## (101) surface of α-cristobalite SiO2 with 4.9 Q³ silanols per nm², reaction O-BF2* + H2O → O-BF(OH)* + HF (co-reactant's ligand exchange; following O-H* + BF3 → O-BF2* + HF; the grafted B is bonded to one O of the surface), lateral cell size 1.63 nm²
HSE06-D3(BJ)//r2SCAN+rVV10 results
calculated gap of the thin slab with its surface states (before the step): 7.82 eV
highest occupied level of the slab (before the step, relative to vacuum): -9.31 eV
lowest unoccupied level of the slab (before the step, relative to vacuum): -1.49 eV
calculated gap of the thin slab with its surface states (at the transition state): 7.70 eV
calculated gap of the thin slab with its surface states (after the step, with any gaseous product gone): 7.65 eV
highest occupied level of the slab (after the step, with any gaseous product gone, relative to vacuum): -8.85 eV

## β-Si3N4(10-10) surface with 4.5 NH2 groups and 4.5 NH groups per nm², etch step (*N)3SiF + HF(g) → (*N)2SiF2 + *NH (HF breaking the Si-N back bond), 1.32 nm² slab model
HSE06-D3(BJ)//r2SCAN+rVV10 results
calculated gap of the thin slab with its surface states (before the step): 4.86 eV
highest occupied level of the slab (before the step, relative to vacuum): -5.67 eV
lowest unoccupied level of the slab (before the step, relative to vacuum): -0.81 eV
calculated gap of the thin slab with its surface states (at the transition state): 5.02 eV
calculated gap of the thin slab with its surface states (with the products adsorbed): 4.75 eV